First-principles data

* C2 Ge1 Sn1 Ta2 (space group P3m1), -1% biaxial strain in the (0001) plane: PBE atomic volume 17.2 A^3/atom
* ordered Si0.5Ge0.5 (space group P63/mmc): PET-MAD-S 1.6 (machine-learned potential) atomic volume 17.7 A^3/atom